With PW91, we obtain for a Mg substitutional on Zn (site 2 of 3) in ordered Cd0.4Zn0.6S (Cm) (on 1 of 9 sublattice sites) (remark: doubtful: it includes the strain energy of another functional's geometry) a ΔE_sub of -1.37 eV. With r²SCAN, we obtain for a Cl substitutional on F in CrCaF4 (I4/mcm) (on 1 of 16 sublattice sites) a ΔE_sub of 2.92 eV.